{"formula": "amorphous In-Ga-Zn oxide (In:Ga:Zn = 2:3:1)", "case": "O atom (bonded to 1 In and 2 Ga at 1.86 to 2.12 Å), defect-free, quenched sample 8", "xc": "r²SCAN with semicore states", "remark": "such values missed their lab check; a learned potential made the glass", "¹⁷O quadrupole coupling constant (C_Q) [MHz]": 5.83}